Formula  Theory  Remark  Harmonic ΔG_ads at 200 °C, 10 Pa [eV]  Harmonic ΔG_ads at 300 °C, 10 Pa [eV]  Harmonic ΔG_ads at 400 °C, 10 Pa [eV]
CH3 adsorbed on Si-terminated PtSi(011) (axes b < a < c)  RPBE//rev-vdW-DF2  the same calculation in rev-vdW-DF2 missed its lab check on binding energies  -1.41  -1.17  -0.94